Computed values

Compound & Space group & System & Method & Result \\
\hline
monoclinic MoSSe & Cm & (100) plane strained biaxially by +1.5%, remaining dimensions unchanged & PBE+D3(BJ) & mean NN distance 2.451 Å; minimum first-shell distance around S 2.402 Å; first-shell S bond distance (max.) 2.424 Å \\
tetragonal AlNiCo₂ & I4/mmm & strained +2.25% in shear between [100] and [001] & PBEsol & mean NN distance 2.465 Å; minimum first-shell distance around Ni 2.465 Å; first-shell Ni bond distance (max.) 2.523 Å \\
hexagonal AlZr₃C₂ & P6₃/mmc & fixed Nb₃AlC₂ cell & PBE & mean NN distance 2.301 Å; mean distance between the Zr site and its first-shell neighbors 2.222 Å \\
monoclinic PtHfS₂Se₂ & P2/m & strained +3.38% in shear between [001] and [010] & PBE+D3(BJ) & mean NN distance 2.489 Å; minimum first-shell distance around Hf 2.539 Å; first-shell Hf bond distance (max.) 2.658 Å \\